Task: estimate the r2SCAN result for a bismuth-on-tin substitution (Bi_Sn) (site 1 of 3) in Ba2CuZn3Sn4 in C222, no. 21 (substitution level 1/12).
Answer: lattice constant a 6.718 Å, lattice constant b 6.719 Å, lattice constant c 11.21 Å, mean distance from the doped site to its 4 nearest neighbours 2.937 Å and change in volume per atom 1.027 %

Q: What does r2SCAN give for an arsenic-on-platinum substitution (As_Pt) in L10 NiPt in P4/mmm, no. 123 (substitution level 1/16)?
A: The lattice constant a is 2.698 Å, the lattice constant c is 3.611 Å, the mean distance from the doped site to its 12 nearest neighbours is 2.641 Å and the change in volume per atom is 0.200 %.

Task: estimate the r²SCAN+D3(BJ) result for a germanium-on-copper substitution (Ge_Cu) in CuSiO3 in Pmma, no. 51 (substitution level 1/6) (remark: not the ground state).
Answer: lattice constant a 9.629 Å, lattice constant b 2.824 Å, lattice constant c 4.671 Å, mean distance from the doped site to its 4 nearest neighbours 2.064 Å and change in volume per atom 10.71 %

Task: estimate the r2SCAN result for Al substituting for Ge (site 3 of 3) in Ge3Si in Pmma (1 in 24).
Answer: lattice constant a 3.978 Å, lattice constant b 3.952 Å, lattice constant c 11.27 Å, mean distance from the doped site to its 4 nearest neighbours 2.448 Å and change in volume per atom 0.466 %